Simulation summary

DFT-r2SCAN gives TiPt4Al in Cmmm (ε_biax = +2% in the (001) plane) a softest optical mode frequency at q = 0 (negative if unstable) of 51.03 1/cm. DFT-r2SCAN gives NbPt2 in Immm (+4.5% shear, axes [100] and [001]) a softest optical mode frequency at q = 0 (negative if unstable) of 103.0 1/cm. DFT-PBEsol gives Ba2AgAuO4 in C2/m (+2.25% shear, axes [100] and [001]) a softest optical mode frequency at q = 0 (negative if unstable) of 41.57 1/cm. DFT-PBEsol predicts that WRhCu4 in F-43m has a softest optical mode frequency at q = 0 (negative if unstable) of 96.09 1/cm, a total EPC strength λ of 0.724 and a conduction-electron mean free path at room temperature of 1.945 nm. DFT-PBEsol predicts that Zr3MoAu2 in P4/mmm has a softest optical mode frequency at q = 0 (negative if unstable) of 51.17 1/cm, a phonon-limited basal-plane resistivity at room temperature of 50.79 μΩ-cm, a phonon-limited resistivity along the c axis at room temperature of 70.62 μΩ-cm, a total EPC strength λ of 0.854 and a conduction-electron mean free path at room temperature of 2.403 nm. rVV10 predicts that InGaSe2I2 in Cm (ε_biax = -0.75% in the (010) plane) has a softest optical mode frequency at q = 0 (negative if unstable) of 29.85 1/cm. DFT-HSE06 predicts that SnGeSiO6 in P312 (ε_biax = -3% in the (0001) plane) has a softest optical mode frequency at q = 0 (negative if unstable) of 230.2 1/cm. DFT-PBEsol predicts that Zn4S3Se in P-4m2 has a softest optical mode frequency at q = 0 (negative if unstable) of 65.49 1/cm. r²SCAN+D3(BJ) predicts that MgCd2Cl6 in C2/m has a softest optical mode frequency at q = 0 (negative if unstable) of 39.42 1/cm. HSEsol gives Ti2In in Cmcm a softest optical mode frequency at q = 0 (negative if unstable) of 28.68 1/cm. PET-OMat-S (machine-learned potential) predicts that Sc3N2 in P-3m1 has a softest optical mode frequency at q = 0 (negative if unstable) of 142.3 1/cm. DFT-r2SCAN gives KAgC2 in P4/mmm (-0.75% biaxial strain in the (110) plane) a softest optical mode frequency at q = 0 (negative if unstable) of 64.19 1/cm.